{"compound": "monoclinic K8Zn4Ge4O17", "space_group": "P21", "method": "HSE06", "calculated minimum vertical gap between the valence and conduction bands [eV]": 4.37, "calculated Eg (with SOC) [eV]": 4.37}
{"compound": "hexagonal ZnKP", "space_group": "P63/mmc", "method": "HSE06", "calculated minimum vertical gap between the valence and conduction bands [eV]": 1.69}